DFT results

## Sn$_2$S$_3$Se (C2/m, No. 12)
MACE-MPA-0+D3(BJ) (machine-learned potential) results
V/N: 23.0 Å3/atom